Formula, Symmetry, Case, Method, Remark, Result
unsupported (110) nanosheet comprising 8 cationic layers of t-Hf0.5Zr0.5O2 (P42/nmc), -, "Miller indices referred to a 3.6 × 3.6 × 5.2 Å cell, alternating Hf and Zr planes, 2 H2O adsorbed per 26 Å² cell on each surface", r2SCAN on r2SCAN+rVV10 geometries, the same calculation in r2SCAN+rVV10 missed its lab check; it may have no barrier to the lower form; only metastable, "surface energy (mean of both faces, relative to the crystal and free H2O at 0 K) -0.27 J/m2; energy change from the bare film (per H2O taken up, negative if favorable) -1.667 eV"
unsupported (100) nanosheet comprising 8 cationic layers of t-HfO2 (P42/nmc), -, "HCl adsorbed on both surfaces at 3 per 37 Å² each, indexed to lattice parameters 3.6, 3.6 and 5.2 Å", one-shot HSE06 on r2SCAN+rVV10 orbitals and geometries, not checked against measurements, "surface energy (mean of both faces, relative to the crystal and free HCl at 0 K) -0.25 J/m2; energy relative to the bulk monoclinic (P21/c) phase and free HCl at 0 K 84.7 meV per cation; energy of the crystal that it was cut from relative to the bulk monoclinic (P21/c) phase 155.5 meV per cation"
"substrate-free ZrO2 film 3 cation layers thick, cut parallel to the (211) plane of the antipolar Pbca crystal", -, "10.1 x 5.3 x 5.1 Å reference cell for hkl, uncovered surfaces", one-shot HSE06 on r2SCAN+rVV10 orbitals and geometries, not checked against measurements, surface energy (mean of both faces) 1.15 J/m2; energy relative to the bulk monoclinic (P21/c) phase 599.3 meV per cation; energy of the crystal that it was cut from relative to the bulk monoclinic (P21/c) phase 54.5 meV per cation
a free-standing (112) film of 6 cation layers cut from anatase (I41/amd) TiO2, -, with 1 H2O taken up on each face per 29 Å² cell, HSE06 on r2SCAN+rVV10 geometries, the same calculation in r2SCAN+rVV10 missed its lab check, "surface energy (mean of both faces, relative to the crystal and free H2O at 0 K) 0.29 J/m2; energy change from the bare film (per H2O taken up, negative if favorable) -1.059 eV"
Ni2Si, Pnma, "(1 0 0) surface, outer planes as cut: Ni/Si/Si/Ni at depths of 0.0/0.2/0.6/0.8 Å, axes: 5.0 × 3.7 × 7.0 Å", rev-vdW-DF2, not checked against measurements, surface energy (at mid-range chemical potentials) 2.03 J/m2; surface energy (Si-poor limit) 2.16 J/m2; surface energy (Si-rich limit) 1.90 J/m2
a free-standing (11-20) film of 3 cation layers cut from wurtzite (P63mc) ZnO, -, bare, LDA on r2SCAN+rVV10 geometries, not checked against measurements, surface energy (mean of both faces) 1.27 J/m2; energy relative to the bulk wurtzite (P63mc) phase 766.8 meV per cation; magnitude of the difference between its faces' vacuum levels 0.00 eV
WSi2, I4/mmm, "(102) surface, outer planes as cut: Si/Si/W/Si at depths of 0.0/0.4/0.8/1.2 Å, axes: 3.2 × 3.2 × 7.9 Å", RPBE//rev-vdW-DF2, not checked against measurements, surface energy (at mid-range chemical potentials) 2.28 J/m2
"unsupported w-GaN(10-10) film (P6_3mc, 6 cation layers)", -, "2×1 supercell, 1 H2O adsorbed on each surface per 33 Å² cell", r2SCAN on r2SCAN+rVV10 geometries, the same calculation in r2SCAN+rVV10 missed its lab check, "surface energy (mean of both faces, relative to the crystal and free H2O at 0 K) 0.62 J/m2; energy change from the bare film (per H2O taken up, negative if favorable) -2.591 eV"
free-standing (10-11) film of 4 cation layers cut from hexagonal (P-3m1) La2O3, -, "3.9 x 3.9 x 6.1 Å reference cell for hkl, uncovered surfaces", one-shot HSE06 on r2SCAN+rVV10 orbitals and geometries, not checked against measurements, surface energy (mean of both faces) 1.21 J/m2; energy relative to the bulk hexagonal (P-3m1) phase 516.2 meV per cation